Calculated properties

Compound	Symmetry	Method	Remark	Electron effective mass [electron masses]
Na3VO4	P-43m	GGA-PBEsol	doubtful	2.62
Zn6Se5S	P31m	r²SCAN	-	0.14
Al3B2As5	Imm2	r²SCAN	-	0.34
BeHg2Zn2Te5	R3m	r²SCAN	-	0.06